DFT results

We ran ωB97M-V//ωB97X-D3(BJ) on the gas-phase dissociation AlH2(tBu)⁺ → AlH2 + tBu⁺ (remark: not checked against measurements) and found that its dissociation energy D_0 is 1.53 eV.
We ran ωB97M-V//ωB97X-D3(BJ) on the gas-phase dissociation Mg(thd)2⁺ → Mg(thd) + thd⁺ (rearranged) (thd: 2,2,6,6-tetramethyl-3,5-heptanedionato) (remark: not checked against measurements) and found that its dissociation energy D_0 is 3.95 eV.
We ran ωB97M-V//ωB97X-D3(BJ) on the gas-phase dissociation InMe(NHMe)⁺ → In(NHMe)⁺ + CH3 (remark: not checked against measurements) and found that its dissociation energy D_0 is 1.97 eV.
When the gas-phase dissociation Ru(tBu-dad)⁻ → Ru⁻ + tBu-dad (tBu-dad: 1,4-di-tert-butyl-1,4-diazabutadiene) is calculated with ωB97M-V//ωB97X-D3(BJ) (remark: not checked against measurements; an atom's spin-orbit lowering may be too small), the dissociation energy D_0 is 1.90 eV.
When OsS⁺ → S⁺ + Os (gas phase) is calculated with ωB97M-V//ωB97X-D3(BJ) (remark: not checked against measurements; includes a large, rough spin-orbit shift; a ground state's spin is unsure), the dissociation energy D_0 is 5.75 eV.
When the gas-phase dissociation AlF3(thf)⁺ (in loosely held pieces) → AlF2(thf)⁺ + F (thf: tetrahydrofuran) is calculated with ωB97M-V//ωB97X-D3(BJ) (remark: not checked against measurements), the dissociation energy D_0 is 2.25 eV.
When the gas-phase dissociation GaMe2Ph⁻ → GaMePh + CH3⁻ is calculated with ωB97M-V//ωB97X-D3(BJ) (remark: not checked against measurements), the dissociation energy D_0 is 3.30 eV.
When the gas-phase dissociation ClO3F⁺ → ClO3⁺ + F is calculated with ωB97M-V//ωB97X-D3(BJ) (remark: not checked against measurements), the dissociation energy D_0 is 0.89 eV.
When F loss from CF2BrI⁺ to give CFBrI⁺ in the gas phase is calculated with ωB97M-V//ωB97X-D3(BJ) (remark: not checked against measurements), the dissociation energy D_0 is 2.70 eV.
When the gas-phase dissociation HfCl(OMe)⁻ → HfCl + OCH3⁻ is calculated with ωB97M-V//ωB97X-D3(BJ) (remark: not checked against measurements), the dissociation energy D_0 is 4.52 eV.
When the gas-phase dissociation TaF5(NCMe)⁻ → TaF4(NCMe) + F⁻ (NCMe: acetonitrile) is calculated with ωB97M-V//ωB97X-D3(BJ) (remark: not checked against measurements), the dissociation energy D_0 is 3.95 eV.
We ran ωB97M-V//ωB97X-D3(BJ) on the gas-phase dissociation NbCl4(SMe)⁻ → NbCl3(SMe)⁻ + Cl (remark: not checked against measurements) and found that its dissociation energy D_0 is 3.79 eV.